1. PtMgO₃ (R3c), (112̄0) facet, 7.7 Å film: MACE-MPA-0 (machine-learned potential) surface energy γ 1.52 J/m^2
2. Cu₄Ag₅ (I4mm), neutral missing silver atom (site 1 of 5), 36-atom cell: DFT (LDA) DOS near E_F (about ±0.4 eV) 0.284 states/eV per atom
3. ordered Hf₀.₅Zr₀.₅N (P6₃/mmc), (112̄0) facet, 4.8 Å film: PET-OMat-S (machine-learned potential) surface energy γ 2.11 J/m^2
4. SnCu₂Cl₆, gold atom occupying a copper lattice site in a sheet, 1 in 8: HSE12s IP 7.43 eV
5. AlWTi₂ (Fm3̄m): DFT-PBEsol volume per atom 15.6 Å³ per atom
6. In₇Ag₄Au (Amm2): v2-sregTM DOS near E_F (about ±0.4 eV) 0.378 states/eV per atom
7. Ni2CuIn2 (P-3m1), (10-10) surface, 10.7 Å film: DFT-r2SCAN workfunction 4.34 eV
8. HgBa₂S₃ (Pnma), phosphorus atom occupying a sulfur lattice site (site 3 of 3), 4.17% P: DFT-r2SCAN total spin moment m_s of the cell 1 Bohr magnetons, largest single-site spin moment (m_max) 0.452 Bohr magnetons